Simulation summary

Calculations on B$_\text{Si}$–F$_\text{C}$ in 4H-carborundum (4H polytype, charge +1, spin 1/2, on the hexagonal site of Si and the quasi-cubic site of C, about C1 symmetry, nucleus: Si with 4 C at 1.88 to 1.89 Å, 2.9 Å from the atom with the most spin) with DD-PBE0 on HSE06 geometries (remark: this charge is never the stable one; rough, as it's sensitive to the k-mesh; the isotropic part lacks core polarization) yield an isotropic part of the ²⁹Si hyperfine tensor of -49.8 MHz and a b(²⁹Si) (A∥ = a + 2b) of -2.04 MHz.

Calculations on vanadium (V, which isn't a vacancy) on Si's site in β-Si3N4 (P63/m) (charge -2, spin 3/2, about Cs symmetry, nucleus: Si with 4 N at 1.65 to 1.77 Å, 3.0 Å from the atom with the most spin, mean of 2 alike) with HSE06 (remark: the isotropic part lacks core polarization) yield an isotropic part of the ²⁹Si hyperfine tensor of -9.83 MHz and a b(²⁹Si) (A∥ = a + 2b) of -0.76 MHz.

With HSE06, we obtain for Bi$_\text{Si}$–Si$_\text{i}$ in diamond cubic elemental silicon (Fd$\bar{3}$m, no. 227) (charge 0, spin 1/2, about Cs symmetry, nucleus: Si with 4 Si at 2.33 to 2.41 Å, 3.22 Å from the atom with the most spin, mean of 2 alike) (remark: the isotropic part lacks core polarization) an isotropic part of the ²⁹Si hyperfine tensor of -21.0 MHz and a b(²⁹Si) (A∥ = a + 2b) of -0.85 MHz.

Calculations on F on O's site next to interstitial H in HfSiO4 (I41/amd) (charge -1, spin 1/2, about C1 symmetry, nucleus: Si with 4 O at 1.62 to 1.63 Å, 2.98 Å from the atom with the most spin) with PBEsol on HSE06 geometries (remark: this charge is never the stable one; the isotropic part lacks core polarization) yield an isotropic part of the ²⁹Si hyperfine tensor of -9.98 MHz and a b(²⁹Si) (A∥ = a + 2b) of -0.22 MHz.

Calculations on Hf$_\text{Si}$–Hf$_\text{Si}$ in α-quartz silicon(IV) oxide (charge +1, spin 1/2, about C1 symmetry, nucleus: Si with 4 O at 1.60 to 1.61 Å, 3.29 Å from the atom with the most spin) with DD-PBE0 on HSE06 geometries (remark: the isotropic part lacks core polarization) yield an isotropic part of the ²⁹Si hyperfine tensor of 1.66 MHz and a b(²⁹Si) (A∥ = a + 2b) of -0.42 MHz.

Calculations on La$_\text{Zr}$–N$_\text{O}$ in ZrSiO$_{4}$ (zirconium(IV) silicate) (I4$_{1}$/amd, no. 141) (charge 0, spin 1, about Cs symmetry, nucleus: Si with 3 O at 1.58 to 1.60 Å and 1 N at 1.79 Å, 1.79 Å from the atom with the most spin) with HSE06 (remark: the ground state is unsure; the isotropic part lacks core polarization) yield an isotropic part of the ²⁹Si hyperfine tensor of 24.5 MHz and a b(²⁹Si) (A∥ = a + 2b) of -0.35 MHz.

With HSE06, we obtain for Mn$_\text{Ga}$–Si$_\text{Ga}$ in wurtzite gallium mononitride (P6$_{3}$mc, no. 186) (charge 0, spin 5/2, about Cs symmetry, nucleus: Si with 4 N at 1.74 to 1.79 Å, part of the defect, 3.18 Å from the atom with the most spin) (remark: the isotropic part lacks core polarization) an isotropic part of the ²⁹Si hyperfine tensor of -2.71 MHz and a b(²⁹Si) (A∥ = a + 2b) of -0.49 MHz.

Calculations on B on Si's site next to N on O's site in Si2N2O (Cmc21) (charge -1, spin 1/2, about C1 symmetry, nucleus: Si with 4 N at 1.69 to 1.75 Å, 1.69 Å from the atom with the most spin) with r2SCAN on HSE06 geometries (remark: the isotropic part lacks core polarization) yield an isotropic part of the ²⁹Si hyperfine tensor of 39.0 MHz and a b(²⁹Si) (A∥ = a + 2b) of -1.67 MHz.

With HSE06, we obtain for Si$_\text{Hf}$–N$_\text{i}$ in monoclinic hafnium(IV) oxide (P2$_{1}$/c, no. 14) (charge +2, spin 1/2, about C1 symmetry, nucleus: Si with 4 O at 1.64 to 1.85 Å and 1 N at 1.78 Å, part of the defect, 1.78 Å from the atom with the most spin) (remark: the isotropic part lacks core polarization) an isotropic part of the ²⁹Si hyperfine tensor of 25.8 MHz and a b(²⁹Si) (A∥ = a + 2b) of -0.82 MHz.

Calculations on the Fe$_\text{Si}$ defect in zincblende Si$_{0.5}$Ge$_{0.5}$ (an ordered alloy, charge 0, spin 2, about C3v symmetry, nucleus: Si with 4 Ge at 2.40 to 2.42 Å, 3.92 Å from the atom with the most spin, mean of 3 alike) with r2SCAN on HSE06 geometries (remark: a mean over unlike nuclei or directions; the isotropic part lacks core polarization) yield an isotropic part of the ²⁹Si hyperfine tensor of -5.09 MHz and a b(²⁹Si) (A∥ = a + 2b) of -0.76 MHz.